Computed values

r²SCAN run on rhombohedral LaAlO3 (space group R-3c), F on O's site next to N on O's site (remark: the host may rearrange around F_O–N_O(+3)) finished: (+4/+3) defect level above the top of the valence band = 0.13 eV